DFT results

Q: What does r²SCAN give for MgSn4GeO6 (space group Pmm2)?
A: The hole mass (harmonic mean over directions) is 0.890 m_e.

Task: estimate the r²SCAN result for cubic strontium titanate (remark: doubtful).
Answer: hole mass (harmonic mean over directions) 1.157 m_e

Q: What does PBE give for CsRbNa4B2O6 (space group Pmm2) (remark: doubtful)?
A: The hole mass (harmonic mean over directions) is 2.678 m_e.

Q: What does PBEsol give for Rb4Cl3F (space group Pm-3m) (remark: doubtful)?
A: The hole mass (harmonic mean over directions) is 5.358 m_e.

Q: What does rVV10 give for Ga4Te2SeS (space group Cm)?
A: The hole mass (harmonic mean over directions) is 0.223 m_e, the shear modulus (Hill average) is 15.09 GPa, the Young's modulus (Hill average) is 38.52 GPa, the highest zone-centre vibration of the computed cell is 290.8 cm⁻¹, the energy of mixing from Ga4Se3S and Ga4Te3S in the Cm structure is 1.053 meV/atom and the Poisson's ratio (Hill average) is 0.276.

Q: What does r2SCAN+D3(BJ)-ATM give for Li2TaNbO6 (space group R-3)?
A: The hole mass (harmonic mean over directions) is 1.697 m_e.

Task: estimate the PBE+D3(BJ) result for CsKPb2Br6 (space group Amm2).
Answer: hole mass (harmonic mean over directions) 0.286 m_e

Q: What does r2SCAN+rVV10 give for W2S3Se (space group Pm)?
A: The hole mass (harmonic mean over directions) is 0.689 m_e.